First-principles data

Within TASK, the H interstitial at Si3N4/polar Al0.25Ga0.75N interfaces (in the amorphous Si3N4 layer adjoining the N face of Al0.25Ga0.75N, (000-1), 0.1 Å away from interface 2, the +1 charge state binding to 1 N, the -1 state to 1 Si) (remark: one site in one model; shallow levels aren't counted) is found to have a stable charge state q at EF = EV (Al0.25Ga0.75N) of 1 e and a charge state with the lowest formation energy for EF at the CBM of Al0.25Ga0.75N of -1 e.
Within DFT (r2SCAN), an N vacancy with added F near the interface of Al2O3 on Al0.25Ga0.75N(0001) (4.0 Å into the Al0.25Ga0.75N from interface 1, the Ga face, (0001), of Al0.25Ga0.75N against Al2O3) (remark: one site in one model; shallow levels aren't counted) is found to have a stable charge state q at EF = EV (Al0.25Ga0.75N) of 2 e and a charge state with the lowest formation energy for EF at the CBM of Al0.25Ga0.75N of 0.00 e.